Relaxed structures from a DFT study of the aqueous cleavage of the Si-O bond of Si(OH)3-OSn(OH)3 (a cluster model of a silicate of Sn) by water (helped by H3PO4); 3 further explicit waters

They can include metastable forms and fragments. Learned potentials proposed many of the starting structures.

An intermediate (17 H, 15 O, 1 P, 1 Si and 1 Sn atoms, singlet), relaxed in B3LYP-D4 in a continuum of water:
35
pbc="F F F"
O 1.015 -1.647 1.668
Sn 1.595 -0.308 0.058
O 2.127 1.007 -1.679
O 1.943 -1.95 -1.112
O -0.345 -0.395 -0.621
Si -1.041 -0.07 -2.068
O -2.294 -0.993 -2.648
O -0.118 0.86 -3.13
O 0.065 -1.589 -2.815
O 1.032 1.381 1.069
O -3.317 0.655 3.107
P -2.295 0.775 2.045
O -2.024 -0.607 1.335
O -2.702 1.791 0.917
O -0.926 1.278 2.646
O 0.663 -0.569 3.994
O -2.016 1.245 -1.476
O 3.52 -0.288 0.665
H 0.209 -2.159 1.484
H 2.945 0.736 -2.132
H 0.888 -1.801 -2.257
H -3.171 -0.624 -2.469
H -0.421 1.779 -3.201
H 0.349 -1.491 -3.737
H -2.408 1.568 -0.042
H 1.78 1.831 1.493
H 2.872 -2.014 -1.384
H 0.212 -1.162 4.615
H 0.889 -1.24 2.595
H -0.003 0.111 3.75
H -0.124 1.344 1.98
H 3.718 0.472 1.235
H -2.673 1.616 -2.083
H -1.354 -0.567 0.57
H 1.409 1.025 -2.372

The reactants' complex (17 H, 15 O, 1 P, 1 Si and 1 Sn atoms, singlet), relaxed in B3LYP-D4 in a continuum of water:
35
pbc="F F F"
O 2.256 -1.487 1.089
Sn 1.08 0.341 0.848
O 2.399 0.875 -0.592
O 2.132 -3.315 -0.725
O -0.236 -0.547 -0.458
Si -0.178 -0.866 -2.058
O -1.578 -0.48 -2.787
O 0.053 -2.483 -2.334
O 1.116 -0.121 -2.722
O 0.046 -0.166 2.518
O -4.532 0.983 1.402
P -3.07 0.812 1.283
O -2.706 -0.478 0.447
O -2.383 2.032 0.553
O -2.37 0.668 2.684
O 0.128 2.148 0.86
O 2.604 1.11 2.322
O -2.609 1.934 -2.255
H 2.199 -2.204 0.36
H 3.272 0.474 -0.454
H 1.402 -3.11 -1.358
H -1.963 0.423 -2.612
H -0.711 -3.075 -2.257
H -2.077 2.655 -2.624
H 3.142 1.858 2.006
H 0.041 -1.124 2.672
H 2.939 -3.34 -1.262
H 0.531 2.773 0.237
H 2.168 -1.939 1.945
H -1.349 2.104 0.668
H -1.396 0.34 2.645
H -2.549 2.045 -1.281
H 2.225 1.387 3.175
H -1.751 -0.528 0.12
H 1.722 0.303 -2.057
